DD-PBE0 predicts that B substituting for Si at the Σ5 (310)[001] symmetric tilt grain boundary in diamond-cubic Si (charge 0, one solute atom per 0.94 nm²) (remark: not checked against measurements; a carrier is delocalized, so it depends on the cell's size; its electronic state is unsure) has a segregation energy at the most stable site, relative to a substitutional site in bulk Si (negative = favorable segregation) of -0.11 eV.